Calculated properties

Task: estimate the r²SCAN+rVV10 result for RbWCl₆ (No. 148).
Answer: net magnetization 0.00 μB per atom

Q: What does DFT (r2SCAN) give for V₆ReGa (No. 200)?
A: The net magnetization is 0.00 μB per atom.

Q: What does r²SCAN+rVV10 give for La2Sb (I4/mmm) (remark: the magnetic order is undecided)?
A: The net magnetization is 0.27 μB per atom.

Task: estimate the r²SCAN+rVV10 result for Na₈PdBi₇Sb₂ (No. 51).
Answer: net magnetization 0.00 μB per atom

Task: estimate the r²SCAN+rVV10 result for CsNbS₂ (No. 194).
Answer: net magnetization 0.00 μB per atom

Q: What does rev-vdW-DF2 give for IrI3F2 (C2/m)?
A: The net magnetization is 0.00 μB per atom.

Q: What does DFT (r2SCAN) give for Cs2Sn3S6 (C2/m)?
A: The net magnetization is 0.00 μB per atom.

Task: estimate the DFT (r2SCAN) result for ThHg₃ (No. 194).
Answer: net magnetization 0.00 μB per atom